Computed values

Cu3SbS4 (space group Pmn21, no. 31), Al-on-Cu substitution (AlCu) (site 2 of 2), sublattice concentration 1/12 by DFT-PBEsol => ΔE_sub -1.54 eV
SnHf4Se8Te2 (space group P3m1, no. 156), As-on-Te substitution (AsTe) (site 1 of 2), sublattice concentration 1/6 by rev-vdW-DF2 (remark: doubtful: it includes the strain energy of another functional's geometry) => ΔE_sub 0.97 eV
In3AlSb4 (indium aluminum antimonide) (space group R3m, no. 160), Si-on-Sb substitution (SiSb) (site 4 of 4), sublattice concentration 1/16 by MACE-MPA-0 (machine-learned potential) => ΔE_sub 0.97 eV
Zn2Ti3O8 (zinc titanium oxide) (space group C2/m, no. 12), Sb-on-Zn substitution (SbZn), sublattice concentration 1/4 by PET-OMat-S (machine-learned potential) => ΔE_sub 1.66 eV
AgHg2InTe4 (silver mercury indium telluride) (space group I-42m, no. 121), Li-on-Hg substitution (LiHg), sublattice concentration 1/8 by DFT-HSE06 (remark: doubtful) => ΔE_sub -0.56 eV
CsCl-type CoSi (space group Pm-3m), Cd substituting for Co, 1 in 16 by PET-OMat-S (machine-learned potential) => ΔE_sub 4.58 eV
silicon ditelluride (space group C2/c, no. 15), B-on-Si substitution (BSi), sublattice concentration 1/12 by r2SCAN+D3(BJ) => ΔE_sub 1.63 eV
Rh2Al5 (space group P63/mmc), Sn substituting for Al (next to 8 Al and 4 Rh), 1 in 20 by SevenNet-0 (machine-learned potential) => ΔE_sub 0.89 eV
intermetallic CaCu4In (space group F-43m, no. 216), Ti-on-Ca substitution (TiCa), sublattice concentration 1/4 by rVV10 (remark: doubtful: it includes the strain energy of another functional's geometry) => ΔE_sub 0.87 eV
BiIO4 (space group Pca21), H substituting for O (site 2 of 4), 1 in 16 by r2SCAN+D3(BJ) => ΔE_sub 3.32 eV
Cs2Tl3Br5 (cesium thallium bromide) (space group C2/m, no. 12), In-on-Tl substitution (InTl) (6-fold site), sublattice concentration 1/9 by DFT-r2SCAN => ΔE_sub 0.53 eV
infinite-layer SrCuO2 (space group P4/mmm), Ce substituting for Sr, 1 in 8 by r2SCAN+D3(BJ) (remark: doubtful) => ΔE_sub -3.20 eV
MgK2C2O6 (space group R-3m, no. 166), B-on-C substitution (BC), sublattice concentration 1/8 by vdW-DF-C09 (remark: doubtful: it includes the strain energy of another functional's geometry) => ΔE_sub -1.10 eV
Na2AgSbCl6 (space group R3), Mn substituting for Ag, 1 in 4 by BEEF-vdW (remark: doubtful: it includes the strain energy of another functional's geometry) => ΔE_sub 0.23 eV
Ge13Si3 (space group R3m, no. 160), Pb-on-Ge substitution (PbGe) (site 9 of 13), sublattice concentration 1/39 by DFT-r2SCAN => ΔE_sub 0.95 eV
MgLa2Pt3Zn4 (space group C222), Hg substituting for Zn (site 1 of 3), 1 in 12 by DFT-r2SCAN => ΔE_sub 0.57 eV
HfPt2NiSi4 (hafnium platinum nickel silicide) (space group Pm, no. 6), Au-on-Pt substitution (AuPt) (9-fold site), sublattice concentration 1/8 by DFT-PBEsol => ΔE_sub 1.40 eV
intermetallic Sc2Ir (space group Fd-3m, no. 227), Ti-on-Sc substitution (TiSc) (6-fold site), sublattice concentration 1/16 by TPSS (remark: doubtful: it includes the strain energy of another functional's geometry) => ΔE_sub -0.24 eV
Pd5SnSe (space group P4/mmm), Ge substituting for Sn, 1 in 4 by DFT-r2SCAN => ΔE_sub 0.79 eV
In5AlAs4Sb2 (space group P1), Bi substituting for Sb (next to 1 Al and 3 In), 1 in 4 by DFT-HSE06 (remark: doubtful: it includes the strain energy of another functional's geometry) => ΔE_sub 0.56 eV
stannite Cu2ZnGeS4 (space group I-42m), In substituting for Zn, 1 in 5 by DFT-r2SCAN => ΔE_sub 1.51 eV
In4P2AsSb (space group Cm), Si substituting for As (site 2 of 2), 1 in 4 by SG4 (remark: doubtful) => ΔE_sub 1.27 eV
LaRh6Si3Sb (space group P-6m2), Ge substituting for Si, 1 in 9 by PET-OMat-S (machine-learned potential) => ΔE_sub 0.46 eV
SrCaPb2Te4 (strontium calcium lead telluride) (space group P2/m, no. 10), Sn-on-Pb substitution (SnPb) (site 1 of 2), sublattice concentration 1/8 by MACE-MPA-0 (machine-learned potential) => ΔE_sub 0.39 eV
Pt5SnSb (platinum tin antimonide) (space group P4/mmm, no. 123), Cd-on-Sb substitution (CdSb), sublattice concentration 1/4 by TPSS (remark: doubtful: it includes the strain energy of another functional's geometry) => ΔE_sub 0.50 eV
LiLa2FeO6 (lithium lanthanum iron oxide) (space group R-3, no. 148), Br-on-Fe substitution (BrFe), sublattice concentration 1/4 by DFT-HSE06 (remark: not the ground state; doubtful: it includes the strain energy of another functional's geometry) => ΔE_sub 6.83 eV
Mo3Al2C (molybdenum aluminum carbide) (space group P4132, no. 213), Zr-on-Mo substitution (ZrMo), sublattice concentration 1/12 by MS0 (remark: doubtful: it includes the strain energy of another functional's geometry) => ΔE_sub -1.06 eV
intermetallic YCu2Al3 (space group P6/mmm, no. 191), Ca-on-Y substitution (CaY), sublattice concentration 1/6 by DFT-HSE06 => ΔE_sub 0.79 eV
TiPt3Te8 (titanium platinum telluride) (space group P-3m1, no. 164), Rh-on-Pt substitution (RhPt) (site 1 of 2), sublattice concentration 1/12 by MS0 (remark: doubtful: it includes the strain energy of another functional's geometry) => ΔE_sub -0.41 eV
Ca2Ta2O7 (space group Fd-3m), S substituting for O (next to 2 Ta), 1 in 28 by DFT (LDA) (remark: doubtful: it includes the strain energy of another functional's geometry) => ΔE_sub 4.91 eV
Al3Ga4AsSb6 (space group Cm, no. 8), In-on-Ga substitution (InGa) (site 3 of 4), sublattice concentration 1/12 by PET-OMAD-S (machine-learned potential) => ΔE_sub 0.21 eV
LaCoPdSb2 (lanthanum cobalt palladium antimonide) (space group Cmme, no. 67), Ni-on-Co substitution (NiCo), sublattice concentration 1/6 by DFT-HSE06 => ΔE_sub -0.87 eV